formula  system  functional  remark  result
thermal ALD MoSi₂ from MoO₂Br₂ + Si₂H₆ (in that order) on Mo/Si-terminated tetragonal MoSi₂(110)  doses: 10 Pa for 2 s then 100 Pa for 10 s, with 5 s purges  a mean-field microkinetic model on rev-vdW-DF2 (worse than guessing on published processes)  this model missed its lab check; some by-products' volatility is assumed; no growth of MoSi2, with solid SiO2 favoured; that may be false, as this functional puts deposition too far uphill  net growth per cycle (GPC) of Mo at 100 °C 0.00 atoms/nm²; net growth per cycle (GPC) of Si at 100 °C 0.00 atoms/nm²; net growth per cycle (GPC) of Mo at 200 °C 0.0086 atoms/nm²; net growth per cycle (GPC) of Si at 200 °C 0.017 atoms/nm²; net growth per cycle (GPC) of Mo at 300 °C 0.00 atoms/nm²; net growth per cycle (GPC) of Si at 300 °C 0.00 atoms/nm²
thermal ALD cycle MoBr₄ → purge → SiCl₄ → purge → H₂ → purge for Mo₅Si₃ on the Si-terminated (110) surface of Mo₅Si₃  doses: 10 Pa for 2 s then 100 Pa for 10 s then 100 Pa for 10 s, with 5 s purges  a mean-field microkinetic model on rev-vdW-DF2 (worse than guessing on published processes)  this model missed its lab check; growth from the precursor alone may be false; some by-products' volatility is assumed; no growth of Mo5Si3; that may be false, as this functional puts deposition too far uphill  net growth per cycle (GPC) of Mo at 200 °C 0.00 atoms/nm²; net growth per cycle (GPC) of Si at 200 °C 0.00 atoms/nm²; net growth per cycle (GPC) of Mo at 300 °C 0.00 atoms/nm²; net growth per cycle (GPC) of Si at 300 °C 0.0066 atoms/nm²